Computed values

Formula  Space group  Theory  Result
SrMn(PO4)2  #15  r2SCAN+U  volume expansion upon Li insertion 6.5 %; average Li intercalation voltage 3.54 V; average binding energy E_b of Li in the voids of the host lattice 3.54 eV per atom; lithium atoms accommodated per host formula unit 1; energy above competing phases after full Li insertion 29 meV per atom
rhombohedral FeF3  R-3c  r2SCAN+U  volume expansion upon Li insertion 3.5 %; average Li intercalation voltage 3.30 V; average binding energy E_b of Li in the voids of the host lattice 3.30 eV per atom; lithium atoms accommodated per host formula unit 0.5; energy above competing phases after full Li insertion 26 meV per atom
CoCrO4 (cobalt chromate)  #63  r2SCAN+U  volume expansion upon Li insertion 3.0 %; average Li intercalation voltage 2.99 V; average binding energy E_b of Li in the voids of the host lattice 2.99 eV per atom; lithium atoms accommodated per host formula unit 1; energy above competing phases after full Li insertion 111 meV per atom
Ca2Mn3O8  #12  r2SCAN+U  volume expansion upon Li insertion 5.0 %; average Li intercalation voltage 2.45 V; average binding energy E_b of Li in the voids of the host lattice 2.45 eV per atom; energy above competing phases after full Li insertion 11 meV per atom; average lithium insertion voltage 2.45 V
CoTiF6  #148  r2SCAN+U  volume expansion upon Li insertion 1.0 %; average Li intercalation voltage 2.60 V; average binding energy E_b of Li in the voids of the host lattice 2.60 eV per atom; lithium atoms accommodated per host formula unit 1; energy above competing phases after full Li insertion 47 meV per atom